Simulation summary

Cs₂P₂S₆ [Immm], start: r²SCAN | G0W0@r²SCAN | smallest direct energy gap from single-shot GW with r²SCAN orbitals and eigenvalues 4.15 eV | minimum direct gap minus fundamental gap from G0W0 on top of r2SCAN 0.00 eV